Q: What does DFT (PBEsol) give for γ-MoC [P-6m2]?
A: The in-plane ρλ product is 15.14 10⁻¹⁶ Ω m² and the product of resistivity and electron mean free path along the c direction is 18.34 10⁻¹⁶ Ω m².

Q: What does AM05 give for In [I4/mmm] (+1% biaxial strain in the (001) plane)?
A: The in-plane ρλ product is 7.016 10⁻¹⁶ Ω m², the product of resistivity and electron mean free path along the c direction is 7.505 10⁻¹⁶ Ω m², the E(ε) − E(0) is 0.687 meV per atom and the avg. in-plane stress (+ = tension) is 0.434 GPa.

Task: estimate the DFT-LDA result for IrCu [P-6m2].
Answer: in-plane ρλ product 5.857 10⁻¹⁶ Ω m² and product of resistivity and electron mean free path along the c direction 7.688 10⁻¹⁶ Ω m²

Task: estimate the DFT (PBEsol) result for Ta2Nb3 [R-3m].
Answer: in-plane ρλ product 5.266 10⁻¹⁶ Ω m², product of resistivity and electron mean free path along the c direction 5.610 10⁻¹⁶ Ω m², Voigt-Reuss-Hill Poisson ratio ν$_{VRH}$ 0.375, polycrystalline longitudinal sound velocity 4.656 km/s, transverse acoustic velocity v$_T$ in polycrystalline form 2.081 km/s and Debye temperature from elastic constants 268.8 K
In experiments on Nb0.6Ta0.4 (alloy, Im-3m), the Debye temperature is 260 K.

Task: estimate the DFT (PBE) result for δ-WN [P-6m2].
Answer: in-plane ρλ product 5.479 10⁻¹⁶ Ω m² and product of resistivity and electron mean free path along the c direction 4.902 10⁻¹⁶ Ω m²

Q: What does r2SCAN meta-GGA give for D022 TiAl$_3$?
A: The in-plane ρλ product is 13.90 10⁻¹⁶ Ω m² and the product of resistivity and electron mean free path along the c direction is 15.06 10⁻¹⁶ Ω m².

Q: What does DFT (PBEsol) give for Pd (under uniaxial strain of -1.2% in the [001] direction)?
A: The in-plane ρλ product is 3.986 10⁻¹⁶ Ω m², the product of resistivity and electron mean free path along the c direction is 4.123 10⁻¹⁶ Ω m², the E(ε) − E(0) is 0.595 meV per atom and the uniaxial stress σ (positive in tension) is -1.062 GPa.

Task: estimate the DFT (PBEsol) result for TiRuCN [P3m1].
Answer: in-plane ρλ product 11.84 10⁻¹⁶ Ω m² and product of resistivity and electron mean free path along the c direction 24.77 10⁻¹⁶ Ω m²

Q: What does DFT (PBEsol) give for Cu [Fm-3m] (+1.5% biaxial strain in the (001) plane)?
A: The in-plane ρλ product is 6.535 10⁻¹⁶ Ω m², the product of resistivity and electron mean free path along the c direction is 6.629 10⁻¹⁶ Ω m², the E(ε) − E(0) is 1.440 meV per atom and the avg. in-plane stress (+ = tension) is 1.542 GPa.

Q: What does AM05 give for α-Ti [P63/mmc] (-1.6% biaxial strain in the (0001) plane)?
A: The in-plane ρλ product is 13.06 10⁻¹⁶ Ω m², the product of resistivity and electron mean free path along the c direction is 9.421 10⁻¹⁶ Ω m², the E(ε) − E(0) is 5.612 meV per atom and the avg. in-plane stress (+ = tension) is -3.345 GPa.

Task: estimate the DFT (PBE) result for hcp Sc [P63/mmc] (at 3 GPa).
Answer: in-plane ρλ product 13.47 10⁻¹⁶ Ω m² and product of resistivity and electron mean free path along the c direction 5.026 10⁻¹⁶ Ω m²

Task: estimate the DFT (PBEsol) result for B1 ScS (uniaxially strained by +2.4% along [001], zero transverse strain).
Answer: in-plane ρλ product 8.394 10⁻¹⁶ Ω m², product of resistivity and electron mean free path along the c direction 8.831 10⁻¹⁶ Ω m², E(ε) − E(0) 7.243 meV per atom and uniaxial stress σ (positive in tension) 5.470 GPa

Task: estimate the r2SCAN meta-GGA result for WMo$_2$ [I4/mmm] (with the lattice vectors of TiMo$_2$).
Answer: in-plane ρλ product 7.322 10⁻¹⁶ Ω m² and product of resistivity and electron mean free path along the c direction 6.843 10⁻¹⁶ Ω m²

Task: estimate the DFT (PBEsol) result for Ti$_2$In [I4/mmm] (with the lattice vectors of Ti$_2$Cd).
Answer: in-plane ρλ product 7.363 10⁻¹⁶ Ω m² and product of resistivity and electron mean free path along the c direction 15.14 10⁻¹⁶ Ω m²

Task: estimate the DFT (PBE) result for B2 RuAl [Pm-3m] (-2% biaxial strain in the (001) plane).
Answer: in-plane ρλ product 5.493 10⁻¹⁶ Ω m², product of resistivity and electron mean free path along the c direction 5.735 10⁻¹⁶ Ω m², E(ε) − E(0) 11.65 meV per atom and avg. in-plane stress (+ = tension) -6.966 GPa

Task: estimate the DFT (PBE) result for AlB2-type MgB$_2$ [P6/mmm].
Answer: in-plane ρλ product 8.502 10⁻¹⁶ Ω m² and product of resistivity and electron mean free path along the c direction 10.60 10⁻¹⁶ Ω m²

Task: estimate the r2SCAN meta-GGA result for rock-salt ZrN [Fm-3m] (under biaxial strain of +3.6% in the (001) plane, other dimensions fixed).
Answer: in-plane ρλ product 7.276 10⁻¹⁶ Ω m², product of resistivity and electron mean free path along the c direction 6.773 10⁻¹⁶ Ω m², E(ε) − E(0) 57.08 meV per atom and avg. in-plane stress (+ = tension) 18.91 GPa

Task: estimate the r2SCAN meta-GGA result for MoCoCu$_2$ [P4mm].
Answer: in-plane ρλ product 7.976 10⁻¹⁶ Ω m² and product of resistivity and electron mean free path along the c direction 20.91 10⁻¹⁶ Ω m²

Q: What does DFT (PBEsol) give for Y$_2$C [R-3m]?
A: The in-plane ρλ product is 14.11 10⁻¹⁶ Ω m² and the product of resistivity and electron mean free path along the c direction is 33.20 10⁻¹⁶ Ω m².

Q: What does DFT (PBE) give for AlCu [P3m1]?
A: The in-plane ρλ product is 10.28 10⁻¹⁶ Ω m² and the product of resistivity and electron mean free path along the c direction is 9.715 10⁻¹⁶ Ω m².

Q: What does DFT (PBEsol) give for AuIn2 [Fm-3m] (-1% biaxial strain in the (001) plane)?
A: The in-plane ρλ product is 11.37 10⁻¹⁶ Ω m², the product of resistivity and electron mean free path along the c direction is 10.59 10⁻¹⁶ Ω m² and the avg. in-plane stress (+ = tension) is -0.721 GPa.

Q: What does r2SCAN meta-GGA give for TaZr$_2$C$_2$N [P3m1]?
A: The in-plane ρλ product is 11.39 10⁻¹⁶ Ω m², the product of resistivity and electron mean free path along the c direction is 16.67 10⁻¹⁶ Ω m², the Voigt-Reuss-Hill Poisson ratio ν$_{VRH}$ is 0.224, the polycrystalline longitudinal sound velocity is 7.409 km/s, the transverse acoustic velocity v$_T$ in polycrystalline form is 4.418 km/s and the Debye temperature from elastic constants is 633.8 K.

Task: estimate the r2SCAN meta-GGA result for WSiC$_2$ [R3m].
Answer: in-plane ρλ product 13.35 10⁻¹⁶ Ω m² and product of resistivity and electron mean free path along the c direction 27.68 10⁻¹⁶ Ω m²

Q: What does DFT (PBEsol) give for NbTaMo [I4mm] (with the lattice vectors of NbWMo)?
A: The in-plane ρλ product is 5.351 10⁻¹⁶ Ω m² and the product of resistivity and electron mean free path along the c direction is 7.606 10⁻¹⁶ Ω m².